First-principles data

With DFT-PBE, we obtain for the (001) surface of B20 CoGe [P213] (4.6 Å film) a mean nearest-neighbor separation of 2.352 Å, a slab thickness between the outermost nuclei of 3.060 Å and a shortest interatomic distance of 2.322 Å. Calculations on the (11-20) surface of Ge6SiC [P3m1] (9.5 Å film) with DFT-PBEsol yield a mean nearest-neighbor separation of 2.241 Å, a slab thickness between the outermost nuclei of 8.805 Å and a shortest interatomic distance of 1.878 Å. Calculations on a two-dimensional crystal of Hg2PBr [#160] (3L) with PBE+D3(BJ) yield a mean nearest-neighbor separation of 2.578 Å, a thickness t measured between outermost atomic centres of 18.72 Å and a mean interlayer spacing ⟨d⟩ of 7.335 Å. With rev-vdW-DF2, we obtain for a two-dimensional crystal of GeSb2SeTe3 [#160] (1L) a mean nearest-neighbor separation of 2.929 Å, a thickness t measured between outermost atomic centres of 11.07 Å and a lattice parameter along the a axis of 4.174 Å. Calculations on the (100) face of GaAlAg2As2I2 [#5] (9.2 Å slab) with DFT-PBEsol yield a mean nearest-neighbor separation of 2.495 Å, a slab thickness between the outermost nuclei of 8.154 Å and a shortest interatomic distance of 2.361 Å. Calculations on the (11-20) face of HfZnSb2 [#160] (9.0 Å slab) with DFT-PBE yield a mean nearest-neighbor separation of 2.808 Å, a slab thickness between the outermost nuclei of 6.389 Å and a shortest interatomic distance of 2.686 Å. With DFT-PBE, we obtain for the (010) face of MnP-type PdGe [#62] (7.1 Å slab) a mean nearest-neighbor separation of 2.486 Å, a slab thickness between the outermost nuclei of 5.204 Å and a shortest interatomic distance of 2.461 Å. With rev-vdW-DF2, we obtain for a two-dimensional crystal of TiNiO2Br2 [#25] (1L) a mean nearest-neighbor separation of 2.144 Å, a thickness t measured between outermost atomic centres of 5.355 Å, a lattice parameter along the a axis of 3.376 Å and a lattice constant b of 3.845 Å. Calculations on the (100) face of matlockite-type PbFBr (10.4 Å slab) with DFT-PBEsol yield a mean nearest-neighbor separation of 2.611 Å, a slab thickness between the outermost nuclei of 8.481 Å and a shortest interatomic distance of 2.268 Å. Calculations on the (10-10) face of NiZnTe2 [#164] (14.6 Å slab) with DFT-PBEsol yield a mean nearest-neighbor separation of 2.629 Å, a slab thickness between the outermost nuclei of 13.43 Å and a shortest interatomic distance of 2.593 Å. With DFT-PBE, we obtain for the (100) face of tetragonal YOCl (7.8 Å slab) a mean nearest-neighbor separation of 2.409 Å, a slab thickness between the outermost nuclei of 6.098 Å and a shortest interatomic distance of 2.158 Å. Calculations on the (100) face of NbGeSb [#129] (9.2 Å slab) with DFT-PBEsol yield a mean nearest-neighbor separation of 2.706 Å, a slab thickness between the outermost nuclei of 7.432 Å and a shortest interatomic distance of 2.595 Å. With DFT-PBEsol, we obtain for the (100) face of Mo2Nb [#69] (4.8 Å slab) a mean nearest-neighbor separation of 2.516 Å, a slab thickness between the outermost nuclei of 3.010 Å and a shortest interatomic distance of 2.466 Å. With DFT-PBEsol, we obtain for the (010) surface of α-V2O5 [Pmmn] (17.3 Å film) a mean nearest-neighbor separation of 1.696 Å, a slab thickness between the outermost nuclei of 15.95 Å and a shortest interatomic distance of 1.590 Å. Calculations on the (110) face of PtCo2Fe3 [#123] (5.9 Å slab) with DFT-PBE yield a mean nearest-neighbor separation of 2.460 Å, a slab thickness between the outermost nuclei of 4.051 Å and a shortest interatomic distance of 2.405 Å. Calculations on the (110) face of GaAgNiMn [#99] (4.0 Å slab) with DFT-PBE yield a mean nearest-neighbor separation of 2.530 Å, a slab thickness between the outermost nuclei of 2.722 Å and a shortest interatomic distance of 2.389 Å.